DFT results

* an adlayer of atomic Si on Si-terminated hexagonal MoSi2(10-11), 1.07 nm² cell: rev-vdW-DF2 work function (7.5 per nm²) 4.85 eV, mean Bader charge per adsorbate (7.5 per nm²) 0.05 e, work function (9.4 per nm²) 4.85 eV, mean Bader charge per adsorbate (9.4 per nm²) 0.05 e, work function (11.2 per nm²) 4.74 eV, mean Bader charge per adsorbate (11.2 per nm²) 0.05 e
* adsorbed layer of SiH3 on Si-terminated C54-TiSi2(111), 1.36 nm² of surface per periodic cell: rev-vdW-DF2 work function (0.7 per nm²) 4.53 eV, mean Bader charge per adsorbate (0.7 per nm²) -0.10 e, work function (2.9 per nm²) 4.33 eV, mean Bader charge per adsorbate (2.9 per nm²) -0.18 e, work function (4.4 per nm²) 4.72 eV, mean Bader charge per adsorbate (4.4 per nm²) -0.17 e
* adlayer of RhCp on Si-terminated MnP-type RhSi(011) (axes b < a < c), 1.58 nm² of surface per periodic cell: rev-vdW-DF2 (remark: the surface itself rearranges; a forced packing, past saturation) work function (5.1 per nm²) 4.71 eV, mean Bader charge per adsorbate (5.1 per nm²) -0.35 e
* pseudomorphic Cu on Pd(111), 1 monolayer: r2SCAN+rVV10 (remark: the program warned about an electronic state; the slab's magnetism may be an artefact) work function 4.74 eV, shortest distance from the first layer to substrate Pd 2.58 Å, Bader charge per atom of the first layer 0.10 e, magnitude of the top layer's Hirshfeld spin moment per atom 0.01 μB, top layer's d-band centre relative to the Fermi level -1.87 eV
* CoSi in P213, free-standing 0.62 nm thick (110) film, 12 atomic layers, both faces Si-terminated and cut 0.58 Å above the next Co/Si layer: r²SCAN (remark: this method missed its lab check on elements' work functions; magnetic here, unlike the bulk, perhaps spuriously) work function 5.04 eV
* an adlayer of atomic Mo on Si-terminated Mo3Si(110), 1.35 nm² cell: rev-vdW-DF2 (remark: lies above a mixture of thinner and denser layers in rev-vdW-DF2) work function (3.0 per nm²) 4.29 eV, mean Bader charge per adsorbate (3.0 per nm²) 0.10 e, work function (5.9 per nm²) 4.19 eV, mean Bader charge per adsorbate (5.9 per nm²) 0.07 e, work function (8.9 per nm²) 4.30 eV, mean Bader charge per adsorbate (8.9 per nm²) 0.05 e
* TiN (100), bare, inhibitor layer of methanesulfonic acid (bound by MeSO3H → CH3SO3* + ½ H2), lateral cell area 1.78 nm², 0.6 molecules per square nanometre: r2SCAN+rVV10 work function 2.84 eV
* single Au adatom on suspended graphene with a six-atom vacancy formed by removing one hexagonal ring, adatom at its adsorption site, supercell with 66 sheet atoms: r2SCAN+rVV10 work function (on the atom's side) 4.55 eV
* Ir lattice-matched in-plane to an Ta(100) substrate, 2 ML: r2SCAN+rVV10 work function 4.81 eV, shortest distance from the first layer to substrate Ta 2.74 Å, Bader charge per atom of the first layer -0.71 e, magnitude of the top layer's Hirshfeld spin moment per atom 0.00 μB, top layer's d-band centre relative to the Fermi level -2.03 eV
* an adlayer of CH3C on Ni(111), 0.85 nm² cell: rev-vdW-DF2 (remark: a forced packing, past saturation) work function (11.8 per nm²) 2.90 eV, mean Bader charge per adsorbate (11.8 per nm²) -0.34 e, work function (13.0 per nm²) 2.88 eV, mean Bader charge per adsorbate (13.0 per nm²) -0.33 e
* adlayer of dmap on Al-terminated θ-CuAl2(001), 1.46 nm² cell, dmap: 1-dimethylamino-2-propoxide: rev-vdW-DF2 work function (2.7 per nm²) 2.00 eV, mean Bader charge per adsorbate (2.7 per nm²) -1.04 e, work function (3.4 per nm²) 2.32 eV, mean Bader charge per adsorbate (3.4 per nm²) -0.99 e, work function (4.1 per nm²) 2.31 eV, mean Bader charge per adsorbate (4.1 per nm²) -0.97 e
* Al(110) surface carrying 4.4 adsorbed hydrogen atoms per nm², with no termination before adsorption, simulation cell with a 0.90 nm² cross-section parallel to the surface: rev-vdW-DF2//r2SCAN+rVV10 (remark: a rebuilt layer, which a real surface needn't reach; r2SCAN+rVV10 missed its lab check on level shifts) work function 4.63 eV, change in work function from the unmodified surface 0.38 eV
* F adsorbed on clean RuAl(110), coverage 16.0 nm⁻², simulation cell with a 1.00 nm² cross-section parallel to the surface: RPBE//r2SCAN+rVV10 (remark: a rebuilt layer, which a real surface needn't reach; r2SCAN+rVV10 missed its lab check on level shifts; r2SCAN+rVV10's magnetism here may be an artefact) work function 5.83 eV, change in work function from the unmodified surface 1.25 eV
* Ag(111) surface carrying 3.5 adsorbed chlorine atoms per nm², with no termination before adsorption, simulation cell with a 0.86 nm² cross-section parallel to the surface: r2SCAN+rVV10 (remark: this method missed its lab check on level shifts) work function 5.52 eV, change in work function from the unmodified surface 1.02 eV
* Ru (ruthenium) in P63/mmc, unsupported (0001) film with a thickness of 1.07 nm, made, thickness: 5 atomic layers, adsorbate: F (ordered, top side only), coverage: 7.9 atoms/nm²: RPBE on rescaled r2SCAN geometries (remark: this method missed its lab check on elements' work functions) work function (mean of the top and bottom faces) 5.47 eV
* overlayer of CN on Si-terminated CoSi2(111), 1.12 nm² of surface per periodic cell: rev-vdW-DF2 (remark: at best metastable in rev-vdW-DF2) work function (9.9 per nm²) 7.76 eV, mean Bader charge per adsorbate (9.9 per nm²) -0.81 e
* Cu (copper) in Fm-3m, unsupported (100) film with a thickness of 0.72 nm, made, thickness of 4 atomic planes: PBEsol on rescaled r2SCAN geometries (remark: this method missed its lab check on elements' work functions) work function 4.65 eV
* an adlayer of atomic I on Co(0001), 0.85 nm² cell: rev-vdW-DF2 work function (8.2 per nm²) 4.66 eV, mean Bader charge per adsorbate (8.2 per nm²) -0.22 e
* SiCl-covered Si-terminated IrSi(011) (cell axes b < a < c), 1.57 nm² of surface per periodic cell: rev-vdW-DF2 (remark: the surface itself rearranges; at best metastable in rev-vdW-DF2) work function (10.8 per nm²) 5.43 eV, mean Bader charge per adsorbate (10.8 per nm²) 0.24 e
* initially bare W(110), after adsorbing 3.5 H per nm², 0.85 nm² cell: r2SCAN+rVV10 (remark: this method missed its lab check on level shifts) work function 4.83 eV, change in work function from the unmodified surface -0.11 eV
* atomic fluorine overlayer on the rhodium (211) surface, 1.07 nm² of surface per periodic cell: rev-vdW-DF2 work function (7.5 per nm²) 7.06 eV, mean Bader charge per adsorbate (7.5 per nm²) -0.56 e, work function (9.4 per nm²) 7.36 eV, mean Bader charge per adsorbate (9.4 per nm²) -0.54 e, work function (13.1 per nm²) 7.21 eV, mean Bader charge per adsorbate (13.1 per nm²) -0.54 e
* Ti lattice-matched in-plane to an Pt(110) substrate, 1 ML: r2SCAN+rVV10 (remark: the program warned about an electronic state; the slab's magnetism may be an artefact) work function 3.36 eV, shortest distance from the first layer to substrate Pt 2.54 Å, Bader charge per atom of the first layer 1.24 e, magnitude of the top layer's Hirshfeld spin moment per atom 0.92 μB, top layer's d-band centre relative to the Fermi level 0.77 eV
* W lattice-matched in-plane to an Ta(100) substrate, 1 ML: r2SCAN+rVV10 work function 4.11 eV, shortest distance from the first layer to substrate Ta 2.65 Å, Bader charge per atom of the first layer -0.61 e, magnitude of the top layer's Hirshfeld spin moment per atom 0.00 μB, top layer's d-band centre relative to the Fermi level 0.25 eV
* iridium (211) surface with adsorbed CHC, 1.09 nm² of surface per periodic cell: rev-vdW-DF2 work function (0.9 per nm²) 5.34 eV, mean Bader charge per adsorbate (0.9 per nm²) -0.51 e, work function (2.7 per nm²) 4.96 eV, mean Bader charge per adsorbate (2.7 per nm²) -0.51 e, work function (3.7 per nm²) 4.77 eV, mean Bader charge per adsorbate (3.7 per nm²) -0.51 e
* initially bare Au(100), after adsorbing 11.9 Br per nm², 1.34 nm² cell: RPBE//r2SCAN+rVV10 (remark: a rebuilt layer, which a real surface needn't reach; r2SCAN+rVV10 missed its lab check on level shifts) work function 5.88 eV, change in work function from the unmodified surface 1.03 eV
* Cl adsorbed on clean NiAl(110), coverage 17.3 nm⁻², simulation cell with a 0.92 nm² cross-section parallel to the surface: r2SCAN+rVV10 (remark: a rebuilt layer, which a real surface needn't reach; this method missed its lab check on level shifts) work function 6.42 eV, change in work function from the unmodified surface 1.54 eV
* pseudomorphic Au on Ag(100), 1 monolayer: r2SCAN+rVV10 work function 5.05 eV, shortest distance from the first layer to substrate Ag 2.87 Å, Bader charge per atom of the first layer -0.15 e, magnitude of the top layer's Hirshfeld spin moment per atom 0.00 μB, top layer's d-band centre relative to the Fermi level -3.58 eV
* an adlayer of PhMe on Mo(110), 1.75 nm² cell: rev-vdW-DF2 (remark: a forced packing, past saturation) work function (2.9 per nm²) 3.35 eV, mean Bader charge per adsorbate (2.9 per nm²) -1.01 e
* SiCl/RuSi(110), CsCl-type, Ru/Si-terminated surface, 0.97 nm² of surface per periodic cell: rev-vdW-DF2 work function (5.1 per nm²) 5.20 eV, mean Bader charge per adsorbate (5.1 per nm²) 0.27 e, work function (6.2 per nm²) 5.35 eV, mean Bader charge per adsorbate (6.2 per nm²) 0.22 e, work function (7.2 per nm²) 5.17 eV, mean Bader charge per adsorbate (7.2 per nm²) 0.25 e
* Ru lattice-matched in-plane to an Ir(111) substrate, 1 ML: r2SCAN+rVV10 work function 5.26 eV, shortest distance from the first layer to substrate Ir 2.62 Å, Bader charge per atom of the first layer 0.06 e, magnitude of the top layer's Hirshfeld spin moment per atom 0.00 μB, top layer's d-band centre relative to the Fermi level -1.56 eV
* NbSi2 in P6222, free-standing 0.66 nm thick (0001) film, 3 atomic layers: RPBE on rescaled r2SCAN geometries (remark: this method missed its lab check on elements' work functions) work function 3.91 eV
* pseudomorphic molybdenum on a bare TiC (100) surface, 3 ML: r2SCAN+rVV10 work function 4.06 eV, shortest distance from the first layer to substrate C 2.06 Å, Bader charge per atom of the first layer 0.24 e, magnitude of the top layer's Hirshfeld spin moment per atom 0.75 μB, top layer's d-band centre relative to the Fermi level -0.13 eV